First-principles data

compound & space group & system & method & remark & result & lab value \\
\hline
BaSrCdB2O6 & No. 8 & - & PBEsol & - & mean high-frequency relative permittivity 3.575; mean long-wavelength refractive index 1.891 & - \\
FrLaO2 & P63/mmc & on the lattice of FrYO2 & SG4 & - & mean high-frequency relative permittivity 4.652; mean long-wavelength refractive index 2.157; birefringence (ne − no) -0.076 & - \\
InP & No. 136 & - & r²SCAN+D3(BJ)-ATM & doubtful & mean high-frequency relative permittivity 8.885; mean long-wavelength refractive index 2.981 & InP (cubic, F-43m): electronic permittivity 9.6; InP (zincblende, F-43m): refractive index 3.4 (300 K) \\
BeCN2 & No. 122 & - & r²SCAN+D4 & - & mean high-frequency relative permittivity 3.537; mean long-wavelength refractive index 1.881; birefringence (ne − no) 0.494 & - \\
double perovskite Ba2MgMoO6 & - & - & AM05 & - & mean high-frequency relative permittivity 4.902; mean long-wavelength refractive index 2.214; birefringence (ne − no) 0.000 & - \\
Y2BiSbS6 & No. 6 & - & PBEsol & doubtful & mean high-frequency relative permittivity 10.64; mean long-wavelength refractive index 3.262 & - \\
BeZnCdTe3 & No. 9 & - & AK13 & - & mean high-frequency relative permittivity 6.861; mean long-wavelength refractive index 2.619 & - \\
Ba3AsBr3 & No. 221 & - & LDA & doubtful & mean high-frequency relative permittivity 6.830; mean long-wavelength refractive index 2.614 & - \\
NaLiH4O2BrI & No. 6 & - & PBEsol & - & mean high-frequency relative permittivity 2.993; mean long-wavelength refractive index 1.730 & - \\
GaPS3Se & No. 1 & - & r²SCAN & - & mean high-frequency relative permittivity 5.465; mean long-wavelength refractive index 2.338 & - \\
Cs2LiInCl6 & No. 225 & pressure: 1 GPa & AM05 & - & mean high-frequency relative permittivity 3.175; mean long-wavelength refractive index 1.782; birefringence (ne − no) 0.000 & - \\
TlTeO3F & No. 11 & - & PBEsol & - & mean high-frequency relative permittivity 4.554; mean long-wavelength refractive index 2.134 & - \\
KTaAs2 & No. 122 & - & PBEsol & doubtful & mean high-frequency relative permittivity 14.13; mean long-wavelength refractive index 3.759 & - \\
CsNa2CuS2 & I4/mmm & - & r²SCAN & - & mean high-frequency relative permittivity 3.512; mean long-wavelength refractive index 1.874; birefringence (ne − no) 0.145 & - \\
Cd3PBrI2 & No. 6 & cell parameters taken from Cd3PClI2 & PBEsol & doubtful & mean high-frequency relative permittivity 5.575; mean long-wavelength refractive index 2.361 & - \\
TlRhF6 & No. 148 & - & N12 & doubtful & mean high-frequency relative permittivity 4.920; mean long-wavelength refractive index 2.218 & - \\